First-principles data

Compound & Space group & Case & Theory & Remark & Result \\
\hline
NbMoS$_2$Se$_2$ & C2/m & - & MS1 & - & density of states within about 0.4 eV of the Fermi level 0.503 states/eV per atom \\
LaAuZn$_2$Ge & I4mm & - & r2SCAN meta-GGA & - & density of states within about 0.4 eV of the Fermi level 0.362 states/eV per atom \\
RuCu$_3$Al$_8$ & Pm$\bar{3}$m & Pd atom occupying a Cu lattice site, 1 of 6 replaced & DFT (PBEsol) & - & density of states within about 0.4 eV of the Fermi level 0.417 states/eV per atom \\
Cs$_2$NaVI$_6$ & P$\bar{3}$m1 & neutral Cs vacancy defect, 30-site supercell & optPBE-vdW & - & density of states within about 0.4 eV of the Fermi level 0.490 states/eV per atom; spin polarisation near the Fermi level 84.89 %; net spin moment of the cell 5.001 μB; largest spin moment on one atom 1.730 μB \\
Zr$_8$N$_3$O$_2$ & C2/m & - & r²SCAN+D3(BJ)-ATM & - & density of states within about 0.4 eV of the Fermi level 0.477 states/eV per atom \\
Pt$_2$Al & Pnma & Zn atom occupying an Al lattice site, 1 of 8 replaced & DFT (PBEsol) & - & density of states within about 0.4 eV of the Fermi level 0.375 states/eV per atom \\
Fe$_{10}$SnSi & C2/m & - & DFT (PBEsol) & - & density of states within about 0.4 eV of the Fermi level 0.967 states/eV per atom; spin polarisation near the Fermi level -11.64 %; largest spin moment on one atom 2.338 μB; energy of mixing from Fe5Sn and Fe5Si in the Cmmm structure 39.66 meV/atom \\
La$_3$Pt$_3$Bi$_4$ & I$\bar{4}$3d & - & rVV10 & - & density of states within about 0.4 eV of the Fermi level 0.799 states/eV per atom \\
ZrTa2Ir9 & P4/mmm & neutral Ir-on-Ta antisite, 24-atom cell & DFT (PBEsol) & - & density of states within about 0.4 eV of the Fermi level 0.636 states/eV per atom \\
Ag$_2$CuSbS$_4$ & I$\bar{4}$2m & - & optB86b-vdW & - & density of states within about 0.4 eV of the Fermi level 0.217 states/eV per atom \\
Ag$_6$InSn & P$\bar{6}$m2 & Ga atom occupying a Sn lattice site, 1 of 6 replaced & HSE06 hybrid DFT & - & density of states within about 0.4 eV of the Fermi level 0.252 states/eV per atom \\
FePt$_3$Ni$_2$ & Cmmm & neutral Ni-on-Pt antisite (next to 2 Fe, 6 Ni and 4 Pt), 36-site supercell & HSE12s & doubtful: the cells may be in different spin or electronic states, so their differences needn't come from the stated change & density of states within about 0.4 eV of the Fermi level 0.261 states/eV per atom; spin polarisation near the Fermi level -26.25 %; net spin moment of the cell 43.85 μB; largest spin moment on one atom 3.822 μB \\
1T-PtSe2 & P-3m1 & neutral O interstitial, 27-atom cell & HSE06+D3(BJ) & - & density of states within about 0.4 eV of the Fermi level 0.111 states/eV per atom \\
La$_4$Ir$_3$Ga & Pmm2 & Co atom occupying an Ir lattice site (site 2 of 3), 1 of 12 replaced & DFT (PBEsol) & - & density of states within about 0.4 eV of the Fermi level 0.666 states/eV per atom \\
Ti$_4$TaMo$_3$C$_6$ & P1 & - & HSE06 hybrid DFT & - & density of states within about 0.4 eV of the Fermi level 0.310 states/eV per atom; energy of mixing from Ti2Ta2C3 and Ti2Mo2C3 in the C2/m structure 0.604 meV/atom \\
MgTaPd$_6$ & P4/mmm & neutral Pd vacancy defect (next to 4 Mg and 8 Pd), 32-site supercell & HSE06 hybrid DFT & - & density of states within about 0.4 eV of the Fermi level 0.219 states/eV per atom \\
Ti$_2$Nb$_4$CN$_5$ & P1 & neutral Nb vacancy defect (site 1 of 4), 36-site supercell & DFT (PBEsol) & - & density of states within about 0.4 eV of the Fermi level 0.382 states/eV per atom \\
Ru$_3$CoAl$_4$ & Fmmm & - & DFT-LDA & - & density of states within about 0.4 eV of the Fermi level 0.714 states/eV per atom \\
AuAgIn & I4mm & neutral Ag vacancy defect, 27-site supercell & HSE06 hybrid DFT & - & density of states within about 0.4 eV of the Fermi level 0.293 states/eV per atom \\
CaPd$_2$In$_7$ & I4/mmm & - & DFT (PBEsol) & - & density of states within about 0.4 eV of the Fermi level 0.368 states/eV per atom \\
RhPt$_2$Zn$_4$ & I4/mmm & Al atom occupying a Zn lattice site, 6.25% Al-doped & HISS & - & density of states within about 0.4 eV of the Fermi level 0.230 states/eV per atom \\
quadruple perovskite CaCu3Mn4O12 & Im-3 & - & DFT (PBEsol) & - & density of states within about 0.4 eV of the Fermi level 0.190 states/eV per atom; spin polarisation near the Fermi level -3.15 %; largest spin moment on one atom 2.279 μB \\
Ta$_2$W$_2$MoSi$_{10}$ & Fmm2 & neutral Si vacancy defect (next to 3 Mo, 5 Si, 1 Ta and 1 W), 45-site supercell & HSE06 hybrid DFT & - & density of states within about 0.4 eV of the Fermi level 0.208 states/eV per atom \\
Fe15Pd & Pm-3m & neutral Fe vacancy (site 1 of 4), 32-atom cell & DFT (PBEsol) & - & density of states within about 0.4 eV of the Fermi level 0.993 states/eV per atom; spin polarisation near the Fermi level 11.93 %; net spin moment of the cell 68.17 μB; largest spin moment on one atom 2.476 μB \\